DFT results

| Crystal | Space group | Theory | Computed lowest direct bandgap [eV] |
|---|---|---|---|
| rhombohedral Al4As4In3P3 | R3m, rhombohedral | HSE | 1.672 |